{"compound": "HfPtS2Se2", "space_group": "P2/m", "method": "rev-vdW-DF2", "hole eff. mass (directional harmonic avg.) [mₑ]": 0.525, "Voigt–Reuss–Hill shear modulus [GPa]": 21.33, "Young's modulus (Voigt–Reuss–Hill average) [GPa]": 54.02}
{"compound": "AsPN2Cl4", "space_group": "Cm", "method": "PBE+D3(BJ)", "remark": "doubtful", "hole eff. mass (directional harmonic avg.) [mₑ]": 3.140}
{"compound": "YScAl2N4", "space_group": "P2/m", "method": "PBEsol", "hole eff. mass (directional harmonic avg.) [mₑ]": 0.463}
{"compound": "ordered MoS0.5Se1.5", "system": "nanosheet", "method": "GLLB-SC", "hole eff. mass (directional harmonic avg.) [mₑ]": 0.595}
{"compound": "aluminium nitride", "space_group": "P63/mmc", "method": "PBEsol+D3", "hole eff. mass (directional harmonic avg.) [mₑ]": 0.679}
{"compound": "ordered Si0.5Ge0.5", "space_group": "C2/m", "system": "under biaxial strain of -0.75% in the (100) plane", "method": "GLLB-SC", "hole eff. mass (directional harmonic avg.) [mₑ]": 0.152}
{"compound": "In2B3N5", "space_group": "Fmm2", "system": "at 0.5 GPa", "method": "rev-vdW-DF2", "remark": "doubtful", "hole eff. mass (directional harmonic avg.) [mₑ]": 1.068}
{"compound": "YInAlGaO6", "space_group": "R3", "system": "+1% biaxial strain in the (0001) plane, other dimensions held", "method": "PBEsol", "hole eff. mass (directional harmonic avg.) [mₑ]": 2.112, "strain energy [meV per atom]": 3.232, "mean biaxial stress (tension positive) [GPa]": 4.764}
{"compound": "Ba3SrMo4O16", "space_group": "P1", "system": "under biaxial strain of +1.5% in the (010) plane", "method": "PBEsol", "remark": "doubtful", "hole eff. mass (directional harmonic avg.) [mₑ]": 3.107}
{"compound": "Sb2SSeI2", "space_group": "Pmn21", "system": "-3% biaxial strain in the (001) plane, other dimensions held", "method": "PBEsol+D3(BJ)", "hole eff. mass (directional harmonic avg.) [mₑ]": 0.852}
{"compound": "Rb2GeSe3", "space_group": "C2/m", "method": "PBEsol", "hole eff. mass (directional harmonic avg.) [mₑ]": 1.494}
{"compound": "KLaHfTiO6", "space_group": "Pmm2", "system": "under biaxial strain of +2.4% in the (100) plane", "method": "PBEsol", "remark": "doubtful", "hole eff. mass (directional harmonic avg.) [mₑ]": 1.855, "strain energy [meV per atom]": 12.27}
{"compound": "GaKO2", "space_group": "P63/mmc", "method": "PBEsol", "hole eff. mass (directional harmonic avg.) [mₑ]": 1.771}
{"compound": "HfZr2TiO8", "space_group": "C222", "system": "under biaxial strain of +2% in the (001) plane", "method": "LAK", "remark": "doubtful", "hole eff. mass (directional harmonic avg.) [mₑ]": 3.431}
{"compound": "AgAlSeS", "space_group": "I212121", "method": "LAK", "remark": "doubtful", "hole eff. mass (directional harmonic avg.) [mₑ]": 1.219}
{"compound": "La2S2Te", "space_group": "I4/mmm", "system": "at 4 GPa", "method": "PBEsol", "hole eff. mass (directional harmonic avg.) [mₑ]": 0.315}
{"compound": "Mn2SeSO8", "space_group": "Amm2", "system": "+1% biaxial strain in the (001) plane", "method": "PBE", "hole eff. mass (directional harmonic avg.) [mₑ]": 1.171, "largest atomic spin magnetic moment [μ_B]": 4.511, "strain energy [meV per atom]": 0.678, "mean biaxial stress (tension positive) [GPa]": 1.088}
{"compound": "MnAl2Te4", "space_group": "Fmm2", "system": "under biaxial strain of -2.4% in the (001) plane", "method": "PBEsol", "remark": "doubtful: the gap is so narrow that the bands may be inverted", "hole eff. mass (directional harmonic avg.) [mₑ]": 0.333}
{"compound": "In3BP4", "space_group": "P-43m", "method": "PBEsol", "remark": "doubtful", "hole eff. mass (directional harmonic avg.) [mₑ]": 0.474}
{"compound": "Ca3PbF8", "space_group": "P4/mmm", "method": "r²SCAN", "hole eff. mass (directional harmonic avg.) [mₑ]": 3.111}
{"compound": "ScAlO3", "space_group": "Cm", "system": "-3.6% uniaxial strain along [001]", "method": "PBE", "hole eff. mass (directional harmonic avg.) [mₑ]": 2.626}
{"compound": "ZrSiC2", "space_group": "P3m1", "method": "LDA", "hole eff. mass (directional harmonic avg.) [mₑ]": 0.659}
{"compound": "HfTiS2Se2", "space_group": "C2", "method": "PBEsol", "hole eff. mass (directional harmonic avg.) [mₑ]": 0.899, "Voigt–Reuss–Hill shear modulus [GPa]": 7.62, "Young's modulus (Voigt–Reuss–Hill average) [GPa]": 19.07, "Poisson's ratio νH in the Hill approximation": 0.251, "aggregate compressional wave velocity VP [km/s]": 2.252}
{"compound": "CaGe2O5", "space_group": "P-1", "system": "-1.5% uniaxial strain parallel to [010]", "method": "revPBE+D3(BJ)", "hole eff. mass (directional harmonic avg.) [mₑ]": 2.957}